Simulation summary

Compound  Symmetry  Case  Method  Calculated smallest direct gap [eV]  experiment
Cd2ZnTe3  P3m1  (11-20) surface, 9.2 Å film  HSE06@PBE  2.120  -
(110) chalcopyrite silver gallium sulfide surface  I-42d  6.1 Å thick film  DFT (LDA)  1.960  bulk AgGaS2 (I-42d): band gap 2.7 eV